DFT results

the gas-phase dissociative ionization e⁻ + HfMeF2 → HfF2⁺ + CH3 + 2 e⁻ was studied in r2SCAN-D4//ωB97X-D3(BJ) (remark: not checked against measurements), where its Eth (thermochemical, 0 K) equals 10.59 eV.
Within B2GP-PLYP-D3(BJ)//ωB97X-D3(BJ), the gas-phase dissociative ionization e⁻ + SiCl3(NSi2H6) → SiCl2(NSi2H6) + Cl⁺ + 2 e⁻ (remark: not checked against measurements) is found to have an Eth (thermochemical, 0 K) of 17.60 eV.
Within B2GP-PLYP-D3(BJ)//ωB97X-D3(BJ), the process e⁻ + Rh(SiH3)(CO)3 → Rh(CO)3⁻ + SiH3 (DEA, gas phase) (remark: not checked against measurements) is found to have an Eth (thermochemical, 0 K) of 0.26 eV.
the gas-phase dissociative electron attachment e⁻ + P(OEt)2 → P(OEt) + OEt⁻ was studied in ωB97M-V//ωB97X-D3(BJ) (remark: not checked against measurements), where its Eth (thermochemical, 0 K) equals 2.05 eV.
the gas-phase reaction e + GaHF2 → GaHF + F⁺ + 2e was studied in PBE0-D3(BJ)//ωB97X-D3(BJ) (remark: not checked against measurements), where its Eth (thermochemical, 0 K) equals 22.70 eV.
Within r2SCAN-D4//ωB97X-D3(BJ), the gas-phase dissociative ionization e⁻ + Ir(C5Me5)(C2H4) → Ir(C2H4)⁺ + C5Me5 + 2 e⁻ (remark: not checked against measurements) is found to have an Eth (thermochemical, 0 K) of 11.55 eV.
Within PBE0-D3(BJ)//ωB97X-D3(BJ), the dissociative (e,2e) reaction of gas-phase V(CF3)Cl3 leading to atomic Cl and rearranged V(CF3)Cl2⁺ (remark: not checked against measurements) is found to have an Eth (thermochemical, 0 K) of 11.32 eV.
Within CCSD(T)//ωB97X-D3(BJ), the gas-phase dissociative electron attachment e⁻ + ZnMe(GeH3) → Zn(GeH3) + CH3⁻ (remark: not checked against measurements) is found to have an Eth (thermochemical, 0 K) of 3.03 eV.